Calculated properties

- (110) CoRhRu surface (I4mm), 9.3 Å thick: hybrid DFT (HSE06) (remark: doubtful: the cells may be in different spin or electronic states, so their differences needn't come from the stated change) net magnetic moment μ 1.15 μB per atom
- AgBa$_2$Mg$_3$ (R-3m), neutral Vac$_{Ag}$ center, 24-atom simulation cell: hybrid DFT (HSE06) density of states within about 0.4 eV of the Fermi energy 0.767 states/eV per atom
- BiLiSn$_3$Te$_5$, (11-20) film, around 9 Å in thickness, indices relative to the ordered structure's axes, outermost Sn exchanged for Pb: hybrid DFT (HSE06) electron affinity (EA) 3.68 eV
- Hf2WGa2 (P4/mbm), (100) surface, 6.9 Å film: v2-sregTM density of states within about 0.2 eV of the Fermi energy 0.735 states/eV per atom
- Ga$_2$GePd$_8$ (Immm): HSEsol computed band-gap energy 0.00 eV
- C$_4$Ti$_7$Zr (Pm), neutral Vac$_{Ti}$ center (site 5 of 5), 36-atom supercell, referenced to the pure elements: DFT-PBEsol energy of formation 4.83 eV
- Ba2Si (Pnma): r2SCAN0+SOC computed widest band gap in the vicinity of the Fermi level 1.048 eV, computed energy gap between occupied and unoccupied states 1.048 eV
- (100) NiP$_3$W$_2$ surface (C2/m), 18.2 Å thick: hybrid DFT (HSE06) (remark: doubtful: it includes the strain energy of another functional's geometry) surface energy γ 2.17 J/m²
- Se$_2$Zr (P-6m2), sheet, 2-layer: r2SCAN+D3(BJ) cleavage energy E$_{cl}$ 0.33 J/m²
- Cl$_3$CrFTl$_2$ (Immm): DFT (r2SCAN) maximum local spin moment 3.273 Bohr magnetons, density of states within about 0.4 eV of the Fermi energy 0.116 states/eV per atom, spin polarisation near the Fermi level 96.91 %
- Al$_6$AsNSb$_4$ (C2), Se$_{Sb}$ center (site 1 of 4), on 1 of 16 sublattice sites: DFT (r2SCAN) ΔE$_{sub}$ -1.23 eV
- Ga$_2$Mg$_3$O$_8$Sn (Cm), neutral Vac$_{O}$ center (site 2 of 8), 28-atom supercell, referenced to the pure elements: mBEEF (remark: doubtful: it includes the strain energy of another functional's geometry) energy of formation 5.00 eV
- InS$_2$Sb$_3$Te$_4$ (P1): optB86b-vdW computed minimum direct band gap 0.612 eV
- (100) KNi$_2$P$_2$Sb$_2$ surface (Immm), 15.7 Å thick: DFT (LDA) (remark: doubtful: it includes the strain energy of another functional's geometry) surface energy γ 0.96 J/m²
- (100) GaO$_4$Rh surface (I4$_1$md), 9.5 Å thick: hybrid DFT (HSE06) density of states within about 0.2 eV of the Fermi energy 0.386 states/eV per atom
- Al$_9$MoNbTa (Cm): DFT-PBEsol density of states within about 0.4 eV of the Fermi energy 0.273 states/eV per atom, spin polarisation near the Fermi level 10.20 %, maximum local spin moment 0.328 Bohr magnetons